| crystal | system | method | remark | result |
|---|---|---|---|---|
| unsupported (101) nanosheet comprising 12 cationic layers of m-ZrO2 (P21/c) | bare surfaces | r2SCAN+rVV10 | not checked against measurements; the k-mesh can miss a band edge | depth of the bulk conduction band minimum below the mean vacuum level of the two faces 2.02 eV |
| freestanding Al2O3 thin film with (010) surfaces and 9 cation layers derived from the bulk θ structure (C2/m) | indices in the a, b, c = 11.8, 2.9, 5.6 Å setting, adsorbate-free | r2SCAN+rVV10 | not checked against measurements; the k-mesh can miss a band edge | depth of the bulk conduction band minimum below the mean vacuum level of the two faces 2.00 eV |
| a free-standing (011) film of 8 cation layers cut from monoclinic (P21/c) Hf0.5Zr0.5O2 | Hf and Zr in alternate planes, with 3 × (O replaced by NH) on each face per 38 Å² cell | one-shot HSE06 on r2SCAN+rVV10 orbitals and geometries | not checked against measurements; sensitive to the arrangement of H; the k-mesh can miss a band edge | bulk-referenced EA on the higher-vacuum-level side of the slab 0.93 eV; Eea relative to the bulk conduction-band edge (face with the lower vacuum energy) 0.90 eV |
| substrate-free HfO2 film with a thickness of 8 cation layers, cut parallel to the (110) plane of the polar Pca21 crystal | c-axis polarization, 3 H2O added to each side of the slab, in-plane cell area 36 Å² | r2SCAN+rVV10 | not checked against measurements; sensitive to the arrangement of H; the k-mesh can miss a band edge | depth of the bulk conduction band minimum below the mean vacuum level of the two faces 0.80 eV |
| a free-standing (100) film of 6 cation layers cut from rock salt (Fm-3m) MgO | bare | r2SCAN+rVV10 | not checked against measurements; the k-mesh can miss a band edge | depth of the bulk conduction band minimum below the mean vacuum level of the two faces -0.29 eV |
| unsupported (110) slab of rutile TiO2 (space group P42/mnm) containing 4 cation layers | bare slab, in-plane cell relaxed, areas from the unrelaxed cell | HSE06 on r2SCAN+rVV10 geometries | not checked against measurements; the k-mesh can miss a band edge | depth of the bulk conduction band minimum below the mean vacuum level of the two faces 4.82 eV |
| free-standing (0001) film of 8 cation layers cut from layered hexagonal (P63/mmc) GaN | indices in the a, b, c = 3.3, 3.3, 4.7 Å setting, adsorbate-free | one-shot HSE06 on r2SCAN+rVV10 orbitals and geometries | not checked against measurements; the k-mesh can miss a band edge | depth of the bulk conduction band minimum below the mean vacuum level of the two faces 2.84 eV |
| a free-standing (001) film of 8 cation layers cut from rutile (P42/mnm) SnO2 | bare | one-shot HSE06 on r2SCAN+rVV10 orbitals and geometries | not checked against measurements; a one-shot gap may be too wide; the k-mesh can miss a band edge | depth of the bulk conduction band minimum below the mean vacuum level of the two faces 4.69 eV |